r²SCAN predicts that a Ga atom (bonded to 5 O at 1.89 to 1.98 Å) in amorphous Ga-Zn oxide (Ga:Zn = 2:1) (defect-free, quenched sample 3) (remark: such values missed their lab check; a learned potential made the glass; the sign means little, as η is near 1) has a ⁷¹Ga NMR quadrupolar coupling parameter C_Q of 7.2 MHz and an electric field gradient asymmetry parameter of 0.95.
r²SCAN predicts that a Ga atom (bonded to 5 O; 3.51 Å from the defect) at interstitial H (charge -1; as H on metal; nearest metals Ga at 1.5 Å, Zn at 2.0 Å, Ga at 3.0 Å, Ga at 3.3 Å and Ga at 3.3 Å) in amorphous ternary oxide containing gallium and zinc in a mole ratio of 5 to 1 (remark: such values missed their lab check; a learned potential made the glass; usually not the lowest form at this charge; includes a lasting rearrangement of the glass) has a ⁷¹Ga NMR quadrupolar coupling parameter C_Q of 7.4 MHz and an electric field gradient asymmetry parameter of 0.77.